Calculated properties

crystal	system	theory	remark	log10 θ_mol,eq (fractional, non-reactive) at 250 °C
a-SiO2 with a surface OH coverage of 4.1 per nm²	bis(ethylbenzene)molybdenum adsorbed on a full inhibitor layer of bis(dimethylamino)dimethylsilane (bound by SiMe2(NMe2)2 + H* → SiC4H12N* + C2H7N; 2.1 per nm²), surface cell area 1.45 nm², p = 10 Pa	transition-state theory on r²SCAN+rVV10	not checked against measurements; one patch of a glass that a learned potential made; the slab has a lower form; with estimated vibrations	-8.4